First-principles data

L12 CuNi3, at 8 GPa / DFT-PBEsol / unit cell dimension a: 3.446 Å / D_calc: 9.727 g/cm³ / average nearest-neighbor distance: 2.436 Å / smallest first-neighbour distance of nickel: 2.436 Å / first-shell Ni bond distance (max.): 2.436 Å / volumetric change: -3.423 %
Al2 Br1 Cl2 P1 (#10) / PET-OMat-S+D3(BJ) (machine-learned potential) / Hill shear modulus: 8.48 GPa / Young's modulus E in the Hill approximation: 21.25 GPa / VRH Poisson's ratio: 0.254 / longitudinal sound speed in the polycrystalline material: 3.211 km/s / shear sound speed (polycrystalline): 1.844 km/s / Debye temperature from elastic constants: 205.4 K
Fe2 Ni1 (#225) / DFT (LDA) / volume: 12.5 Å3/atom
Hf2Pt2Se3S5, sheet / r2SCAN+rVV10 / calculated smallest direct gap: 1.433 eV